Calculated properties

formula, space group, case, functional, remark, result
Li, -, "(0001) film, thickness ≈ 15 Å, Ag substituted for the outermost Li", LDA, -, work function 4.37 eV
Sn4S3Se2Te3, Cm, "Sb substituting for Sn (next to 3 S, 2 Se and 1 Te), 1 in 8", MACE-MPA-0 (machine-learned potential), -, substitution energy 0.62 eV
La4Ir3Cu, Pmm2, "neutral La vacancy (next to 4 Cu and 3 Ir), 32-atom cell, from the pure elements", PET-OMAD-S (machine-learned potential), doubtful: it relaxed to a cell whose proportions differ from the given one's by over 8%, defect formation energy 3.16 eV
NaSrGaF6, "P312, trigonal", -, PBEsol, -, bulk modulus 57 GPa
W2VReS8, "Pmm2, orthorhombic", "neutral native S interstitial, 24-atom cell, chemical potentials of the pure elements", rVV10, "doubtful: the cells may differ in a second way, such as a distortion that only some of them made, so their differences needn't come from the stated change", defect formation energy 2.48 eV
La2PdZnAs2O2, "P-4m2, tetragonal", "Se dopant on an As site, 1 of 8 replaced", rVV10+U, -, density of states within about 0.4 eV of the Fermi level 0.333 states/eV per atom
TaAgS2 (10-10), "P6_3/mmc, hexagonal", film thickness 5.7 Å, HSE06, doubtful: it includes the strain energy of another functional's geometry, surface energy 1.06 J/m²
CdZn2SeTe2 (100), "I-4m2, tetragonal", film thickness 6.4 Å, HSEsol, -, ionization potential 5.72 eV